{"formula": "MgHfN2", "sg": "I41/amd", "xc": "a calculation of effective masses (r²SCAN on HSE06's structure, without spin-orbit coupling)", "absolute VBM offset between spin channels [eV]": 0.00}
{"formula": "AgCd2AlS4", "sg": "I-42m", "case": "(101) surface", "xc": "r2SCAN", "γ_surf [J/m2]": 0.50}
{"formula": "orthorhombic carbon", "sg": "Immm", "xc": "r²SCAN+rVV10", "crystal density [g cm⁻³]": 1.95, "E_compound − E_competing phases [meV atom⁻¹]": 426, "cohesive energy per atom [eV/atom]": 7.28, "expt.": "density = 2.25 g/cm³ (3D-polymerized body-centred orthorhombic, phase C, polycrystal, quenched from 13 GPa, 670 K, direct density measurement); C (phase not stated): cohesive energy = 7.4 eV per atom"}
{"formula": "rhombohedral Al3 Co1 Zr2", "sg": "R-3m", "xc": "r2SCAN", "root mean square Fermi velocity [10⁵ m/s]": 2.82, "ωp (E ∥ a) [eV]": 2.31, "intraband plasma frequency for b-axis polarisation [eV]": 2.31, "plasma frequency along the c axis [eV]": 2.96}
{"formula": "Ga3O3N", "sg": "R-3m", "case": "(02-21) surface", "xc": "r2SCAN", "remark": "may be polar", "γ_surf [J/m2]": 1.91}
{"formula": "rhombohedral Al1 In1 O2", "sg": "R-3m", "xc": "r²SCAN+rVV10", "shear modulus [GPa]": 103, "Young's modulus E [GPa]": 258}
{"formula": "MgZn3O4", "sg": "Cm", "case": "(11-1) surface", "xc": "HSE06, as a correction to r²SCAN+rVV10", "remark": "from the mean of two faces 0.8 eV apart", "IP (HSE06) [eV]": 6.78, "EA (HSE06) [eV]": 3.68}
{"formula": "rock-salt GaN", "sg": "Fm-3m", "xc": "r2SCAN", "net magnetization [μB per atom]": 0.00}
{"formula": "monoclinic CaAl(HAsO4)(AsO4)·2H2O", "sg": "P21", "xc": "r²SCAN+rVV10", "ΔEf [eV/atom]": -1.78}
{"formula": "orthorhombic B2 Co1 Nb1", "sg": "Pnma", "xc": "r2SCAN", "calculated energy gap [eV]": 0.00}
{"formula": "BaZnPF", "sg": "P4/nmm", "xc": "HSE06", "ΔEf [eV/atom]": -2.03}
{"formula": "LaPt3Ga2", "sg": "P6/mmm", "case": "(11-21) surface", "xc": "r2SCAN", "γ_surf [J/m2]": 1.21}
{"formula": "monoclinic K1 Mg3 Na1 O4", "sg": "Cm", "xc": "r2SCAN", "atomic volume [Å^3/atom]": 13.5}
{"formula": "hexagonal Eu1 Zn5", "sg": "P6/mmm", "xc": "r²SCAN+rVV10", "highest magnetic moment on any atom [μB]": 6.76, "μ_0M_s [T]": 0.00, "absolute DOS spin polarization at EF [%]": 0.00, "E(lowest non-FM order) − E(FM) [meV per magnetic atom]": -19}
{"formula": "cubic B6 Co23", "sg": "Fm-3m", "case": "(1 1 1) surface", "xc": "r2SCAN", "r2SCAN E_ads(H2O, molecular) [eV]": -0.64}
{"formula": "monoclinic Cr1 O48 Sc11 W12", "sg": "P2/m", "xc": "r²SCAN+U", "shear modulus [GPa]": 103, "Young's modulus E [GPa]": 267}
{"formula": "triclinic Cu1 Fe2 O12 V3", "sg": "P-1", "xc": "r²SCAN+U", "shear modulus [GPa]": 40, "Young's modulus E [GPa]": 106}
{"formula": "2H-zinc monosulfide", "case": "(11-20) surface", "xc": "r2SCAN", "r2SCAN E_ads(H2, molecular) [eV]": -0.06}
{"formula": "cubic Ba4 Ir6 O19", "sg": "I23", "xc": "r2SCAN", "bulk modulus B0 [GPa]": 121}
{"formula": "trigonal Mg2 O3 Zn1", "sg": "P-3m1", "case": "Co_i", "xc": "r²SCAN, against HSE06's band edges", "donor level below the CBM [eV]": 0.96, "depth of the defect's deepest level from the nearer band edge [eV]": 2.39}
{"formula": "orthorhombic strontium pyroantimonate", "sg": "Imma", "xc": "HSE06 with spin-orbit coupling where it matters, at 300 K", "density of states effective mass for electrons mde with the HSE06 hybrid functional [m_0]": 0.33}
{"formula": "triclinic Ca2 H1 Na1 O9 Si3", "sg": "P-1", "case": "(1 0 0) surface", "xc": "r2SCAN", "ionization potential [eV]": 7.46}
{"formula": "MgZr2O5", "sg": "Cmcm", "xc": "r2SCAN", "atomic volume [Å^3/atom]": 13.5}
{"formula": "tetragonal C1 Hf4 N1", "sg": "I41md", "xc": "r2SCAN", "crystal density [g cm⁻³]": 12.97, "E_compound − E_competing phases [meV atom⁻¹]": 36, "cohesive energy per atom [eV/atom]": 7.41, "electronic DOS g(EF) [per eV per atom]": 0.42}